First-principles data

## WAs (No. 63), +3% biaxial strain in the (001) plane, other dimensions held
r²SCAN results
electronic DOS in a window of about ±0.4 eV centered on the Fermi energy: 0.540 states/eV per atom
E_strain: 38.21 meV atom⁻¹
mean in-plane normal stress in the tension-positive convention: 11.89 GPa

## Tc3Si2Te6 (P-31c), on the lattice of Mn3Si2Te6
r²SCAN results
remark: doubtful: a missing or small moment may come from starting with too little spin, or none
electronic DOS in a window of about ±0.4 eV centered on the Fermi energy: 0.705 states/eV per atom

## SrIrRhO6 (P-31c)
optB88-vdW results
electronic DOS in a window of about ±0.4 eV centered on the Fermi energy: 0.681 states/eV per atom
degree of spin polarisation around E_F: 7.85 %
largest single-site spin moment (m_max): 0.733 Bohr magnetons

## Ta6CrMo5 (No. 71)
BEEF-vdW results
electronic DOS in a window of about ±0.4 eV centered on the Fermi energy: 0.843 states/eV per atom